Calculated properties

r2SCAN run on antipolar Pbca-ZrO2 with 6.25% of the host cations replaced by barium and 6.25% by molybdenum, zero pressure, one Zr28Ba2Mo2O64 SQS (remark: not checked against measurements; the monoclinic phase is strongly distorted) finished: ΔE vs. monoclinic (P2_1/c) = 33.2 meV per formula unit